With r²SCAN, we obtain for a (21-34) slab of Sc6VO12 (R-3) (ScO3 termination above Sc4VO6) a work function of 6.0 eV. Calculations on a (10-10) slab of Fe2Si (P-3m1) (FeSi termination above 2 Fe) with r²SCAN yield a work function of 4.5 eV. With r²SCAN, we obtain for a (001) slab of FeCo3 (P4/mmm) (Co termination above Co and Fe) a work function of 4.0 eV. Calculations on the (001) surface of Sr2CoAuN (P4/mmm) (ending in Sr2N over CoAu) with r²SCAN yield a work function of 2.6 eV. Calculations on a (101) slab of tetragonal Heusler Rh2MnSb (Mn termination above Rh) with r²SCAN yield a work function of 3.8 eV. Calculations on the (211) surface of ReAl12 (Im-3) (ending in half a plane of Al over Al) with r²SCAN yield a work function of 4.2 eV. With r²SCAN, we obtain for a (001) slab of YMnRuSi2 (I-4m2) (a half-occupied layer of Y termination above Si) a work function of 2.5 eV. Calculations on a (001) slab of ThOs2B2 (Fddd) (Os termination above ThB2) with r²SCAN yield a work function of 3.5 eV.